rhombohedral Pt₆Ga₈Ge (R-3, #148) / r2SCAN / reflectance at a wavelength of 450 nm 53 % / reflectance at a wavelength of 550 nm 59 % / reflectance at a wavelength of 633 nm 55 % / reflectance at a wavelength of 650 nm 55 %
orthorhombic HfNiGa₄ (Cmcm, #63) / r2SCAN / reflectance at a wavelength of 450 nm 59 % / reflectance at a wavelength of 550 nm 61 % / reflectance at a wavelength of 633 nm 59 % / reflectance at a wavelength of 650 nm 59 %
orthorhombic Ag₅Sb (Cmmm, #65) / r2SCAN / reflectance at a wavelength of 450 nm 58 % / reflectance at a wavelength of 550 nm 64 % / reflectance at a wavelength of 633 nm 63 % / reflectance at a wavelength of 650 nm 64 %
orthorhombic CrFe₂Zn (Cmmm, #65) / r2SCAN / reflectance at a wavelength of 450 nm 56 % / reflectance at a wavelength of 550 nm 57 % / reflectance at a wavelength of 633 nm 55 % / reflectance at a wavelength of 650 nm 55 %